Simulation summary

compound  symmetry  method  remark  total magnetic moment per atom [Bohr magnetons per atom]
pseudo-hollandite TlCr₅Se₈  -  BEEF-vdW  -  1.07
Cr2O3  R-3c  vdW-DF-cx  in its own antiferromagnetic order  0.00